Calculated properties

PbSi3C2Ge2 [Amm2]; PBE; mean density of states in a window of roughly ±0.2 eV centred on EF 0.246 states/eV per atom
MoReS4 [Cm]; PBEsol; mean density of states in a window of roughly ±0.2 eV centred on EF 0.441 states/eV per atom
HfMoCN [R3m, no. 160]; PBE; mean density of states in a window of roughly ±0.2 eV centred on EF 0.397 states/eV per atom; ⟨vF⟩ 5.005 10⁵ m/s
WCrSi₄ [Cmmm, no. 65], +0.8% biaxial strain parallel to (001); BLYP; mean density of states in a window of roughly ±0.2 eV centred on EF 0.096 states/eV per atom
Pb2Si3C3Sn2 [R3m], on the lattice of Ge2Si3C3Sn2; LDA; mean density of states in a window of roughly ±0.2 eV centred on EF 0.312 states/eV per atom
TiMoC2 [R-3m], +2.4% uniaxial strain along [0001]; PBE; mean density of states in a window of roughly ±0.2 eV centred on EF 0.337 states/eV per atom; ⟨vF⟩ 5.039 10⁵ m/s; E_strain 8.104 meV atom⁻¹; σ_uniaxial (tensile > 0) 10.81 GPa
Sb₂V₂P₃Cl₃ [Pmm2, no. 25]; PBEsol; mean density of states in a window of roughly ±0.2 eV centred on EF 0.669 states/eV per atom; near-EF spin polarization 39.91 %; largest local spin magnetic moment μ_spin 1.713 μB
L12 FePd₃, +1.6% biaxial strain parallel to (110); PBEsol; mean density of states in a window of roughly ±0.2 eV centred on EF 0.941 states/eV per atom; ⟨vF⟩ 2.909 10⁵ m/s; near-EF spin polarization -47.56 %; largest local spin magnetic moment μ_spin 3.265 μB; E_strain 7.509 meV atom⁻¹; average in-plane stress (σxx + σyy)/2 (tensile > 0) 5.357 GPa [experiment: unstrained FePd3 (Pm-3m): ordered moment = 3 μB (for Fe, atomically ordered, neutron diffraction)]